When an In atom (bonded to 5 O; 3.58 Å from the defect) at an O vacancy holding one H (charge -1; as H on metal; the missing O was bonded to 2 In, 1 Ga and 1 Zn; nearest metals Zn at 1.9 Å, Ga at 2.0 Å, In at 2.1 Å, In at 2.4 Å and Ga at 3.4 Å) in a-InGaZnO (In:Ga:Zn = 3:1:2) is calculated with LAK on r²SCAN geometries (remark: such values missed their lab check, which had only other elements; a learned potential made the glass; it may ionize in a larger cell; metals trap two of the electrons, and in HSE06 such forms are almost never as stable as charge +1), the ¹¹⁵In quadrupole coupling C_Q (eQV_zz/h) is -175 MHz.
We ran HSE06 on r²SCAN geometries on an In atom (bonded to 6 O at 2.08 to 2.46 Å) in a-InGaZnO (In:Ga:Zn = 10:1:1) (defect-free, melt-quenched sample 1) (remark: such values missed their lab check, which had only other elements; a learned potential made the glass; the sign means little, as η is near 1) and found that its ¹¹⁵In quadrupole coupling C_Q (eQV_zz/h) is -209 MHz.
When an In atom (bonded to 5 O; 2.63 Å from the defect) at interstitial H (charge -1; as a hydroxyl; nearest metals Zn at 2.5 Å, In at 2.6 Å, In at 2.6 Å, Ga at 2.7 Å and Zn at 2.9 Å) in a-InGaZnO (In:Ga:Zn = 5:1:6) is calculated with DFT-r2SCAN (remark: such values missed their lab check, which had only other elements; a learned potential made the glass; it may ionize in a larger cell; metals trap two of the electrons, and in HSE06 such forms are almost never as stable as charge +1; the sign means little, as η is near 1), the ¹¹⁵In quadrupole coupling C_Q (eQV_zz/h) is -140 MHz and the quadrupolar asymmetry is 0.98.
When an In atom (bonded to 6 O; 3.71 Å from the defect) at an O vacancy holding two H (charge +2; as one H on metal and a hydroxyl; the missing O was bonded to 4 In; nearest metals In at 2.1 Å, In at 2.3 Å, In at 2.6 Å, In at 2.6 Å and In at 3.3 Å) in amorphous In-Ga-Zn oxide (In:Ga:Zn = 4:2:3) is calculated with HSE06 on r²SCAN geometries (remark: such values missed their lab check, which had only other elements; a learned potential made the glass), the ¹¹⁵In quadrupole coupling C_Q (eQV_zz/h) is -275 MHz.
When an In atom (bonded to 5 O; 3.96 Å from the defect) at interstitial H (charge -1; as a hydroxyl; nearest metals Ga at 2.6 Å, In at 2.6 Å, In at 2.6 Å, In at 2.7 Å and In at 3.2 Å) in non-crystalline In-Ga oxide of metal composition In:Ga = 1:1 is calculated with HSE06 on r²SCAN geometries (remark: such values missed their lab check, which had only other elements; a learned potential made the glass; it may ionize in a larger cell; metals trap two of the electrons, and in HSE06 such forms are almost never as stable as charge +1), the ¹¹⁵In quadrupole coupling C_Q (eQV_zz/h) is 460 MHz.
When an In atom (bonded to 6 O; 3.97 Å from the defect) at an O vacancy holding one H (charge -1; as H on metal; the missing O was bonded to 2 Ga and 1 Zn; nearest metals Ga at 1.9 Å, Zn at 2.5 Å, Ga at 2.9 Å, Ga at 3.1 Å and In at 3.6 Å) in amorphous InGaZnO₄ (a-InGaZnO₄) is calculated with HSE06 on r²SCAN geometries (remark: such values missed their lab check, which had only other elements; a learned potential made the glass; metals trap two of the electrons, and in HSE06 such forms are almost never as stable as charge +1; includes a lasting rearrangement of the glass), the ¹¹⁵In quadrupole coupling C_Q (eQV_zz/h) is 203 MHz.
When an In atom (bonded to 5 O; 3.53 Å from the defect) at an O vacancy (charge +2; the missing O was bonded to 3 In and 1 Ga; nearest metals In at 2.2 Å, Ga at 2.3 Å, In at 2.3 Å, In at 2.8 Å and Ga at 3.1 Å) in non-crystalline In-Ga oxide of metal composition In:Ga = 3:1 is calculated with DFT-r2SCAN (remark: such values missed their lab check, which had only other elements; a learned potential made the glass), the ¹¹⁵In quadrupole coupling C_Q (eQV_zz/h) is -337 MHz and the quadrupolar asymmetry is 0.21.
When an In atom (with a share of the trapped electrons; neighbours O at 2.07, 2.22, 2.23 and 2.27 Å; nearest metal Zn at 2.80 Å; 3.29 Å from the defect) at interstitial H (charge -1; as a hydroxyl; nearest metals In at 2.6 Å, In at 2.7 Å, In at 2.7 Å, Zn at 2.9 Å and Zn at 3.1 Å) in non-crystalline In-Zn oxide of metal composition In:Zn = 1:1 is calculated with LAK on r²SCAN geometries (remark: such values missed their lab check, which had only other elements; a learned potential made the glass; metals trap two of the electrons, and in HSE06 such forms are almost never as stable as charge +1; includes a lasting rearrangement of the glass), the ¹¹⁵In quadrupole coupling C_Q (eQV_zz/h) is -133 MHz and the quadrupolar asymmetry is 0.34.
When an In atom (bonded to 6 O at 2.03 to 2.46 Å) in a-InGaZnO (In:Ga:Zn = 3:1:1) (defect-free, melt-quenched sample 1) is calculated with DFT-r2SCAN (remark: such values missed their lab check, which had only other elements; a learned potential made the glass; the sign means little, as η is near 1), the ¹¹⁵In quadrupole coupling C_Q (eQV_zz/h) is -302 MHz and the quadrupolar asymmetry is 0.90.
When an In atom (bonded to 5 O; 3.69 Å from the defect) at interstitial H (charge +1; as a hydroxyl; nearest metals Ga at 2.4 Å, Ga at 2.4 Å, In at 2.9 Å, In at 3.1 Å and Ga at 3.1 Å) in a-InGaZnO (In:Ga:Zn = 2:2:1) is calculated with HSE06 on r²SCAN geometries (remark: such values missed their lab check, which had only other elements; a learned potential made the glass), the ¹¹⁵In quadrupole coupling C_Q (eQV_zz/h) is 207 MHz.
We ran r²SCAN with semicore states on an In atom (bonded to 6 O at 2.09 to 2.24 Å) in amorphous In-Ga oxide (In:Ga = 1:2) (defect-free, quenched sample 1) (remark: such values missed their lab check, which had only other elements; a learned potential made the glass) and found that its ¹¹⁵In quadrupole coupling C_Q (eQV_zz/h) is 187 MHz.
When an In atom (bonded to 5 O; 2.21 Å from the defect) at an O vacancy (charge +2; the missing O was bonded to 2 In and 1 Zn; nearest metals In at 2.2 Å, Zn at 2.4 Å, In at 2.4 Å, In at 3.1 Å and Zn at 3.2 Å) in a-InGaZnO (In:Ga:Zn = 2:1:1) is calculated with DFT-r2SCAN (remark: such values missed their lab check, which had only other elements; a learned potential made the glass), the ¹¹⁵In quadrupole coupling C_Q (eQV_zz/h) is -307 MHz and the quadrupolar asymmetry is 0.55.
We ran DFT-r2SCAN on an In atom (bonded to 4 O; 3.47 Å from the defect) at interstitial H (charge -1; as H on metal; nearest metals Zn at 1.6 Å, In at 1.9 Å, In at 2.9 Å, Zn at 3.1 Å and In at 3.5 Å) in non-crystalline In-Zn oxide of metal composition In:Zn = 5:1 (remark: such values missed their lab check, which had only other elements; a learned potential made the glass; usually not the lowest form at this charge; the sign means little, as η is near 1) and found that its ¹¹⁵In quadrupole coupling C_Q (eQV_zz/h) is 325 MHz and its quadrupolar asymmetry is 0.92.
We ran DFT-r2SCAN on an In atom (bonded to 5 O; 2.62 Å from the defect) at an O vacancy (charge +2; the missing O was bonded to 3 In and 2 Zn; nearest metals Zn at 2.2 Å, In at 2.4 Å, In at 2.4 Å, Zn at 2.4 Å and In at 2.6 Å) in non-crystalline In-Zn oxide of metal composition In:Zn = 1:2 (remark: such values missed their lab check, which had only other elements; a learned potential made the glass) and found that its ¹¹⁵In quadrupole coupling C_Q (eQV_zz/h) is 214 MHz and its quadrupolar asymmetry is 0.74.
We ran DFT-r2SCAN on an In atom (bonded to 5 O; 3.84 Å from the defect) at an O vacancy holding two H (charge +2; as one H on metal and a hydroxyl; the missing O was bonded to 2 In and 2 Zn; nearest metals In at 2.2 Å, In at 2.6 Å, Zn at 2.7 Å, Zn at 3.0 Å and In at 3.8 Å) in a-InGaZnO (In:Ga:Zn = 2:1:2) (remark: such values missed their lab check, which had only other elements; a learned potential made the glass; the structure isn't a minimum in HSE06) and found that its ¹¹⁵In quadrupole coupling C_Q (eQV_zz/h) is 116 MHz and its quadrupolar asymmetry is 0.61.
We ran HSE06 on r²SCAN geometries on an In atom (bonded to 6 O at 2.03 to 2.35 Å) in amorphous In₂O₃ (a-In₂O₃) (defect-free, melt-quenched sample 4) (remark: such values missed their lab check, which had only other elements; a learned potential made the glass) and found that its ¹¹⁵In quadrupole coupling C_Q (eQV_zz/h) is -268 MHz.